Task: estimate the rev-vdW-DF2 result for the CH₂NCH adsorbate on Pt(111).
Answer: d_min(C–Pt), adsorbate C to surface Pt 2.05 Å, d_min(N–Pt), adsorbate N to surface Pt 2.04 Å, longest C-H bond length in the adsorbate 1.10 Å and longest C-N bond length in the adsorbate 1.42 Å